Calculated properties

a-InGaZnO (In:Ga:Zn = 5:1:6), Zn atom (bonded to 4 O; 3.84 Å from the defect) at an O vacancy holding one H (charge -1; as H on metal; the missing O was bonded to 2 In and 2 Zn; nearest metals Zn at 2.0 Å, Zn at 2.1 Å, In at 2.1 Å, In at 2.3 Å and In at 3.7 Å) | r2SCAN (remark: not checked against measurements; a learned potential made the glass; metals trap two of the electrons, and in HSE06 such forms are almost never as stable as charge +1; includes a lasting rearrangement of the glass; without the cell's charged background, about 0.2 eV higher per unit of positive charge; with the core hole its sign may differ) | ΔE_B(Zn 1s, initial state) with respect to the pristine-film Zn average: 0.24 eV | Zn 1s binding energy shift without final-state effects, relative to the same atom in the absence of the defect: 0.06 eV
non-crystalline InGaZnO4 formed by cooling at 3 kelvin per picosecond, Zn atom (bonded to 3 O; to 4 O without the defect; 1.77 Å from the defect) at an O vacancy (charge 0; the missing O was bonded to 1 Ga and 3 Zn; nearest metals Ga at 1.6 Å, Zn at 1.8 Å, Zn at 1.8 Å, Zn at 3.1 Å and Ga at 3.4 Å) | r2SCAN (remark: not checked against measurements; a learned potential made the glass; with the core hole its sign may differ) | ΔE_B(Zn 1s, initial state) with respect to the pristine-film Zn average: 1.03 eV | Zn 1s binding energy shift without final-state effects, relative to the same atom in the absence of the defect: 0.72 eV
a-InGaZnO (In:Ga:Zn = 1:1:2), Zn atom (neighbours O at 1.87, 1.87 and 2.07 Å; H at 1.81 Å; nearest metal In at 2.93 Å; 1.81 Å from the defect) at an O vacancy holding one H (charge +1; as H on metal; the missing O was bonded to 3 In and 1 Zn; nearest metals Zn at 1.9 Å, In at 2.2 Å, In at 2.3 Å, In at 2.7 Å and Zn at 3.6 Å) | r2SCAN (remark: not checked against measurements; a learned potential made the glass; includes a lasting rearrangement of the glass; without the cell's charged background, about 0.2 eV higher per unit of positive charge; with the core hole its sign may differ) | ΔE_B(Zn 1s, initial state) with respect to the pristine-film Zn average: 0.89 eV | Zn 1s binding energy shift without final-state effects, relative to the same atom in the absence of the defect: 0.81 eV
a-InGaZnO (In:Ga:Zn = 2:1:1), Zn atom (bonded to 4 O; 3.50 Å from the defect) at an O vacancy (charge +2; the missing O was bonded to 2 In, 1 Ga and 1 Zn; nearest metals Zn at 2.2 Å, Ga at 2.4 Å, In at 2.4 Å, In at 2.6 Å and Zn at 3.5 Å) | r2SCAN (remark: not checked against measurements; a learned potential made the glass; without the cell's charged background, about 0.2 eV higher per unit of positive charge; with the core hole its sign may differ) | ΔE_B(Zn 1s, initial state) with respect to the pristine-film Zn average: 0.09 eV | Zn 1s binding energy shift without final-state effects, relative to the same atom in the absence of the defect: 0.27 eV
amorphous In-Ga-Zn oxide (In:Ga:Zn = 1:3:6), Zn atom (neighbours O at 1.92, 1.95 and 2.02 Å; H at 1.65 Å; nearest metal Zn at 2.99 Å; 1.65 Å from the defect) at an O vacancy holding one H (charge -1; as H on metal; the missing O was bonded to 1 In, 2 Ga and 1 Zn; nearest metals Ga at 1.7 Å, Ga at 1.7 Å, Zn at 1.9 Å, In at 2.6 Å and Ga at 3.2 Å) | r2SCAN (remark: not checked against measurements; a learned potential made the glass; metals trap two of the electrons, and in HSE06 such forms are almost never as stable as charge +1; without the cell's charged background, about 0.2 eV higher per unit of positive charge; with the core hole its sign may differ) | ΔE_B(Zn 1s, initial state) with respect to the pristine-film Zn average: 0.38 eV | Zn 1s binding energy shift without final-state effects, relative to the same atom in the absence of the defect: 0.27 eV
amorphous In-Zn-O with In:Zn = 1:2, Zn atom (neighbours O at 1.88, 2.00 and 2.01 Å; H at 1.65 Å; nearest metal Zn at 2.70 Å; 1.65 Å from the defect) at interstitial H (charge -1; as H on metal; nearest metals Zn at 1.6 Å, In at 1.9 Å, Zn at 2.7 Å, Zn at 2.8 Å and Zn at 2.8 Å) | r2SCAN (remark: not checked against measurements; a learned potential made the glass; the structure isn't a minimum in HSE06; usually not the lowest form at this charge; without the cell's charged background, about 0.2 eV higher per unit of positive charge; with the core hole its sign may differ) | ΔE_B(Zn 1s, initial state) with respect to the pristine-film Zn average: 0.61 eV | Zn 1s binding energy shift without final-state effects, relative to the same atom in the absence of the defect: 0.81 eV
a-InGaZnO (In:Ga:Zn = 3:1:2), Zn atom (neighbours O at 1.84, 1.93 and 1.96 Å; nearest metal In at 2.84 Å; 2.28 Å from the defect) at an O vacancy (charge +2; the missing O was bonded to 1 In, 1 Ga and 2 Zn; nearest metals Zn at 2.3 Å, In at 2.7 Å, Zn at 2.7 Å, Ga at 2.9 Å and Ga at 3.3 Å) | r2SCAN (remark: not checked against measurements; a learned potential made the glass; without the cell's charged background, about 0.2 eV higher per unit of positive charge; with the core hole its sign may differ) | ΔE_B(Zn 1s, initial state) with respect to the pristine-film Zn average: 0.68 eV | Zn 1s binding energy shift without final-state effects, relative to the same atom in the absence of the defect: 0.64 eV
amorphous Ga-Zn-O with Ga:Zn = 1:2, Zn atom (bonded to 4 O; 2.63 Å from the defect) at an O vacancy holding two H (charge +2; as one H on metal and a hydroxyl; the missing O was bonded to 1 Ga and 3 Zn; nearest metals Ga at 1.9 Å, Zn at 1.9 Å, Zn at 2.1 Å, Zn at 2.8 Å and Zn at 3.3 Å) | r2SCAN (remark: not checked against measurements; a learned potential made the glass; without the cell's charged background, about 0.2 eV higher per unit of positive charge; with the core hole its sign may differ) | ΔE_B(Zn 1s, initial state) with respect to the pristine-film Zn average: -0.30 eV | Zn 1s binding energy shift without final-state effects, relative to the same atom in the absence of the defect: 0.10 eV
a-InGaZnO (In:Ga:Zn = 1:3:2), Zn atom (bonded to 4 O; 3.73 Å from the defect) at an O vacancy holding one H (charge -1; as H on metal; the missing O was bonded to 2 Ga and 1 Zn; nearest metals Zn at 1.2 Å, Ga at 1.8 Å, Ga at 2.2 Å, Zn at 3.1 Å and Zn at 3.6 Å) | r2SCAN (remark: not checked against measurements; a learned potential made the glass; metals trap two of the electrons, and in HSE06 such forms are almost never as stable as charge +1; includes a lasting rearrangement of the glass; without the cell's charged background, about 0.2 eV higher per unit of positive charge; with the core hole its sign may differ) | ΔE_B(Zn 1s, initial state) with respect to the pristine-film Zn average: 0.20 eV | Zn 1s binding energy shift without final-state effects, relative to the same atom in the absence of the defect: 0.26 eV
amorphous Ga-Zn-O with Ga:Zn = 1:5, Zn atom (bonded to 4 O; 3.01 Å from the defect) at interstitial H (charge +1; as a hydroxyl; nearest metals Zn at 2.3 Å, Zn at 2.4 Å, Zn at 2.5 Å, Zn at 2.7 Å and Zn at 3.0 Å) | r2SCAN (remark: not checked against measurements; a learned potential made the glass; without the cell's charged background, about 0.2 eV higher per unit of positive charge; with the core hole its sign may differ) | ΔE_B(Zn 1s, initial state) with respect to the pristine-film Zn average: 0.36 eV | Zn 1s binding energy shift without final-state effects, relative to the same atom in the absence of the defect: 0.13 eV
amorphous In-Zn-O with In:Zn = 1:1, Zn atom (bonded to 4 O; 2.29 Å from the defect) at interstitial H (charge -1; as H on metal; nearest metals In at 1.8 Å, Zn at 2.3 Å, Zn at 2.6 Å, Zn at 2.7 Å and In at 3.2 Å) | r2SCAN (remark: not checked against measurements; a learned potential made the glass; usually not the lowest form at this charge; without the cell's charged background, about 0.2 eV higher per unit of positive charge; with the core hole its sign may differ) | ΔE_B(Zn 1s, initial state) with respect to the pristine-film Zn average: -0.04 eV | Zn 1s binding energy shift without final-state effects, relative to the same atom in the absence of the defect: 0.10 eV
a-InGaZnO (In:Ga:Zn = 2:1:3), Zn atom (bonded to 4 O; 2.44 Å from the defect) at an O vacancy holding one H (charge +1; as H on metal; the missing O was bonded to 2 In and 2 Zn; nearest metals In at 1.9 Å, Zn at 1.9 Å, In at 2.4 Å, Zn at 2.4 Å and Zn at 3.7 Å) | r2SCAN (remark: not checked against measurements; a learned potential made the glass; without the cell's charged background, about 0.2 eV higher per unit of positive charge; with the core hole its sign may differ) | ΔE_B(Zn 1s, initial state) with respect to the pristine-film Zn average: 0.22 eV | Zn 1s binding energy shift without final-state effects, relative to the same atom in the absence of the defect: 0.28 eV
a-InGaZnO (In:Ga:Zn = 10:1:1), Zn atom (bonded to 4 O; 3.19 Å from the defect) at interstitial H (charge -1; as H on metal; nearest metals Zn at 1.8 Å, In at 2.0 Å, In at 2.1 Å, Zn at 3.2 Å and In at 3.3 Å) | r2SCAN (remark: not checked against measurements; a learned potential made the glass; usually not the lowest form at this charge; without the cell's charged background, about 0.2 eV higher per unit of positive charge; with the core hole its sign may differ) | ΔE_B(Zn 1s, initial state) with respect to the pristine-film Zn average: -0.07 eV | Zn 1s binding energy shift without final-state effects, relative to the same atom in the absence of the defect: -0.10 eV
a-InGaZnO (In:Ga:Zn = 1:1:4), Zn atom (bonded to 4 O; 3.66 Å from the defect) at an O vacancy holding one H (charge -1; as H on metal; the missing O was bonded to 2 Ga and 1 Zn; nearest metals Ga at 1.8 Å, Zn at 1.9 Å, Ga at 2.7 Å, Ga at 3.1 Å and Ga at 3.4 Å) | r2SCAN (remark: not checked against measurements; a learned potential made the glass; it may ionize in a larger cell; metals trap two of the electrons, and in HSE06 such forms are almost never as stable as charge +1; without the cell's charged background, about 0.2 eV higher per unit of positive charge; with the core hole its sign may differ) | ΔE_B(Zn 1s, initial state) with respect to the pristine-film Zn average: -0.38 eV | Zn 1s binding energy shift without final-state effects, relative to the same atom in the absence of the defect: -0.17 eV
a-InGaZnO (In:Ga:Zn = 5:1:3), Zn atom (with a share of the trapped electrons; neighbours O at 1.97, 1.97 and 2.03 Å; nearest metal In at 2.56 Å; 4.59 Å from the defect) at interstitial H (charge -1; as a hydroxyl; nearest metals Zn at 2.7 Å, In at 2.8 Å, In at 2.8 Å, In at 2.8 Å and Zn at 2.9 Å) | r2SCAN (remark: not checked against measurements; a learned potential made the glass; it may ionize in a larger cell; metals trap two of the electrons, and in HSE06 such forms are almost never as stable as charge +1; includes a lasting rearrangement of the glass; without the cell's charged background, about 0.2 eV higher per unit of positive charge; with the core hole its sign may differ) | ΔE_B(Zn 1s, initial state) with respect to the pristine-film Zn average: 0.57 eV | Zn 1s binding energy shift without final-state effects, relative to the same atom in the absence of the defect: 0.74 eV
amorphous In-Zn-O with In:Zn = 1:3, Zn atom (with a share of the trapped electrons; neighbours O at 1.98, 2.04 and 2.07 Å; nearest metal Zn at 2.60 Å; 1.79 Å from the defect) at an O vacancy (charge 0; the missing O was bonded to 1 In and 3 Zn; nearest metals Zn at 1.8 Å, Zn at 1.8 Å, Zn at 1.8 Å, In at 2.2 Å and Zn at 3.1 Å) | r2SCAN (remark: not checked against measurements; a learned potential made the glass; includes a lasting rearrangement of the glass; with the core hole its sign may differ) | ΔE_B(Zn 1s, initial state) with respect to the pristine-film Zn average: 0.89 eV | Zn 1s binding energy shift without final-state effects, relative to the same atom in the absence of the defect: 0.72 eV
a-InGaZnO (In:Ga:Zn = 4:1:1), Zn atom (bonded to 5 O; to 4 O without the defect; 2.64 Å from the defect) at interstitial H (charge -1; as a hydroxyl; nearest metals In at 2.5 Å, Zn at 2.6 Å, In at 2.7 Å, In at 2.7 Å and In at 3.0 Å) | r2SCAN (remark: not checked against measurements; a learned potential made the glass; it may ionize in a larger cell; metals trap two of the electrons, and in HSE06 such forms are almost never as stable as charge +1; without the cell's charged background, about 0.2 eV higher per unit of positive charge; with the core hole its sign may differ) | ΔE_B(Zn 1s, initial state) with respect to the pristine-film Zn average: -0.30 eV | Zn 1s binding energy shift without final-state effects, relative to the same atom in the absence of the defect: -0.41 eV
amorphous Ga-Zn-O with Ga:Zn = 1:1, Zn atom (bonded to 4 O; 2.44 Å from the defect) at interstitial H (charge +1; as a hydroxyl; nearest metals Zn at 2.3 Å, Zn at 2.4 Å, Zn at 2.5 Å, Zn at 2.8 Å and Zn at 3.2 Å) | r2SCAN (remark: not checked against measurements; a learned potential made the glass; without the cell's charged background, about 0.2 eV higher per unit of positive charge; with the core hole its sign may differ) | ΔE_B(Zn 1s, initial state) with respect to the pristine-film Zn average: 0.47 eV | Zn 1s binding energy shift without final-state effects, relative to the same atom in the absence of the defect: 0.60 eV
a-InGaZnO (In:Ga:Zn = 4:2:3), Zn atom (bonded to 4 O; 3.49 Å from the defect) at an O vacancy holding two H (charge +2; as one H on metal and a hydroxyl; the missing O was bonded to 2 In and 2 Ga; nearest metals Ga at 1.8 Å, Ga at 2.2 Å, In at 2.4 Å, In at 2.5 Å and Zn at 3.5 Å) | r2SCAN (remark: not checked against measurements; a learned potential made the glass; without the cell's charged background, about 0.2 eV higher per unit of positive charge; with the core hole its sign may differ) | ΔE_B(Zn 1s, initial state) with respect to the pristine-film Zn average: 0.15 eV | Zn 1s binding energy shift without final-state effects, relative to the same atom in the absence of the defect: -0.20 eV
a-InGaZnO (In:Ga:Zn = 2:1:2), Zn atom (bonded to 3 O; 2.88 Å from the defect) at an O vacancy (charge 0; the missing O was bonded to 1 In, 1 Ga and 1 Zn; nearest metals Zn at 1.7 Å, In at 1.8 Å, Ga at 2.4 Å, Zn at 2.9 Å and In at 3.2 Å) | r2SCAN (remark: not checked against measurements; a learned potential made the glass; with the core hole its sign may differ) | ΔE_B(Zn 1s, initial state) with respect to the pristine-film Zn average: 0.21 eV | Zn 1s binding energy shift without final-state effects, relative to the same atom in the absence of the defect: -0.05 eV
a-InGaZnO (In:Ga:Zn = 3:2:1), Zn atom (bonded to 4 O; 3.76 Å from the defect) at an O vacancy (charge 0; the missing O was bonded to 2 In and 1 Ga; nearest metals In at 1.7 Å, In at 1.8 Å, Ga at 2.4 Å, In at 3.0 Å and Ga at 3.4 Å) | r2SCAN (remark: not checked against measurements; a learned potential made the glass; with the core hole its sign may differ) | ΔE_B(Zn 1s, initial state) with respect to the pristine-film Zn average: 0.14 eV | Zn 1s binding energy shift without final-state effects, relative to the same atom in the absence of the defect: 0.09 eV